Calculated properties

Crystal; Symmetry; Case; Theory; Remark; Result
YHfSb (100) surface; P4/nmm; 8.5 Å film; r2SCAN+rVV10; doubtful: it includes the strain energy of another functional's geometry; surface energy 1.6 J/m²
Ba₄SbTe₂Cl (100) surface; I4/mmm; 6.9 Å film; r2SCAN+D3(BJ)-ATM; -; ionization energy 3.4 eV
YRhNiB₂C; I4̄m2; -; DFT-PBEsol; -; formation energy -0.6 eV per atom
CaCu2Zn3; P6/mmm; Y substituting for Ca, 1 in 6; hybrid DFT (HSE06); -; density of states within about 0.4 eV of the Fermi level 0.380 states/eV per atom
LaIrO₄; P2₁/c; -; hybrid DFT (HSE06); doubtful: it includes the strain energy of another functional's geometry; formation energy -1.8 eV per atom
CdZn₃SnO₆; R3m; neutral tin antisite on the zinc site (Sn_Zn) (site 2 of 3), 33-atom cell; DFT (r2SCAN); -; "mean outward shift of the defect site's first shell of neighbours -0.078 Å; largest shift of a host atom 0.747 Å"
ordered Ta₀.₅Nb₁.₅C (100) surface; Pmn2₁; 9.2 Å film; DFT-PBEsol; -; work function 3.5 eV
TiMnO₄; Cccm; neutral manganese monovacancy (V_Mn), 36-atom cell; HISS; doubtful; "theoretical widest gap near the Fermi level 1.828 eV; theoretical gap between filled and empty levels 1.741 eV; largest spin moment on one atom 2.754 μB"
BaCuSb; P63/mmc; -; N12-SX; doubtful: the gap is so narrow that the bands may be crossed or inverted; theoretical smallest direct gap 0.566 eV
TaCo₄Ga₃ (100) surface; I4/mmm; 6.1 Å film; hybrid DFT (HSE06); -; "density of states within about 0.2 eV of the Fermi level 0.341 states/eV per atom; spin polarisation near the Fermi level 2.05 %; largest spin moment on one atom 1.699 μB"
Ba₄Bi₂O; P2₁/m; neutral barium monovacancy (V_Ba) (site 3 of 3), 28-atom cell, from the pure elements; PBEsol+D3; doubtful: it includes the strain energy of another functional's geometry; formation energy 3.9 eV
ordered ZnS₀.₄Se₀.₂Te₀.₄; Cm; neutral selenium self-interstitial (Seᵢ), 30-atom cell; hybrid DFT (HSE06); -; largest shift of a host atom 1.135 Å
SiBiTe₃; -; germanium atom occupying a bismuth lattice site (Ge_Bi) in a sheet, 1 in 6; r2SCAN+rVV10; -; "theoretical widest gap near the Fermi level 1.362 eV; theoretical gap between filled and empty levels 0.000 eV"
ordered In₀.₅Al₀.₅Se (010) surface; Cc; 4.3 Å film; hybrid DFT (HSE06); doubtful: it includes the strain energy of another functional's geometry; surface energy 0.3 J/m²
PdZn₅ (010) surface; Amm2; 4.2 Å film; DFT (r2SCAN); doubtful; density of states within about 0.2 eV of the Fermi level 0.378 states/eV per atom
NaGeP; P6₃mc; neutral germanium antisite on the phosphorus site (Ge_P), 24-atom cell, from the pure elements; hybrid DFT (HSE06); doubtful: it includes the strain energy of another functional's geometry; formation energy 1.4 eV
Zr₄Sn₂CN (112̄0) surface; P3̄m1; 8.3 Å film; TASK; -; work function 2.9 eV
Ca₄AgPd₃Zn₂; C2; -; PET-OMat-S (machine-learned potential); -; "transverse speed of sound in a polycrystal 2.035 km/s; elastic Debye temperature 240.5 K"
MoPtNi2; I4/mmm; -; mBEEF; -; "density of states within about 0.2 eV of the Fermi level 0.737 states/eV per atom; mean Fermi velocity 3.639 10⁵ m/s"
In2Ga5As6Sb; Cm; neutral As vacancy (site 4 of 6), 42-atom cell; DFT-PBEsol; -; "mean outward shift of the defect site's first shell of neighbours -0.359 Å; largest shift of a host atom 1.094 Å"
ordered Mo₀.₂₅W₀.₇₅; Fm3̄m; -; DFT (r2SCAN); -; volume 16 Å³ per atom
Ba₂AuCuAs₂ (112̄0) surface; P6̄m2; 11.0 Å film; r2SCAN+D3(BJ)-ATM+SOC; -; electron affinity 3.1 eV
ordered ZrSe₀.₅S₁.₅; Pm; -; rVV10; -; theoretical band gap 0.6 eV
Li2HOCl; P4mm; neutral Li vacancy, 40-atom cell; mTASK; -; "theoretical widest gap near the Fermi level 8.912 eV; theoretical gap between filled and empty levels 0.000 eV"